Computed values

4H-silicon carbide, Mg_Si-V_Si complex, 4H polytype, charge +1, spin 3/2, on the quasi-cubic site of Si and the quasi-cubic site of Si, about C1 symmetry, nucleus: Mg with 4 C at 2.10 to 2.49 Å, part of the defect, 3.6 Å from the atom with the most spin / HSE06 (remark: a state with opposed spins is lower; the ground state is unsure; the isotropic part lacks core polarization) / ²⁵Mg principal hyperfine coupling constant of smallest magnitude: 0.98 MHz / ²⁵Mg A-tensor eigenvalue ranked second by absolute value: 3.96 MHz / largest-magnitude ²⁵Mg A-tensor eigenvalue: 4.15 MHz
MgO (Fm-3m), P on O's site, charge 0, spin 1/2, about D3d symmetry, nucleus: Mg with 6 O at 2.09 to 2.12 Å, 3.61 Å from the atom with the most spin, mean of 2 alike / HSE06 (remark: the isotropic part lacks core polarization) / ²⁵Mg principal hyperfine coupling constant of smallest magnitude: 0.30 MHz / ²⁵Mg A-tensor eigenvalue ranked second by absolute value: 0.57 MHz / largest-magnitude ²⁵Mg A-tensor eigenvalue: 0.57 MHz